Computed values

[r2SCAN+rVV10] cubic rubidium calcium trifluoride: elastic shear modulus = 31 GPa, elastic modulus (E) = 78 GPa; vs experiment: shear modulus 27.28 GPa (cubic perovskite, 298 K, Hill average of measured single-crystal elastic constants, ultrasonic pulse)
[r2SCAN+rVV10] BaMnC (space group P4/nmm): magnetic moment per atom = 0.00 μB/atom